r2SCAN meta-GGA run on Al5IrTi4 (P4/mmm) finished: average DOS within approximately ±0.2 eV of the Fermi level = 0.746 states/eV per atom, Voigt–Reuss–Hill shear modulus = 83.28 GPa, Young's modulus (Voigt–Reuss–Hill average) = 207.0 GPa, elastic constant C11 = 252.2 GPa, elastic constant C12 = 63.98 GPa, elastic constant C13 = 101.0 GPa
DFT (PBEsol) run on Ni3CuIn2 (P3m1), on the lattice of Au3CuIn2 (remark: doubtful: a control may not isolate what it is meant to, or may not be quite as described) finished: average DOS within approximately ±0.2 eV of the Fermi level = 1.181 states/eV per atom, spin polarisation of the electronic states near the Fermi level = -19.72 %, maximum atom-resolved spin moment = 0.156 Bohr magnetons
optPBE-vdW run on GeMo3Si5 (I4mm), (110) biaxial strain, ε = -1% finished: average DOS within approximately ±0.2 eV of the Fermi level = 0.090 states/eV per atom, elastic strain energy = 4.347 meV/atom, avg. in-plane stress (+ = tension) = -5.003 GPa
HSE06 hybrid DFT run on Ag4Au5Sb (P3m1) finished: average DOS within approximately ±0.2 eV of the Fermi level = 0.219 states/eV per atom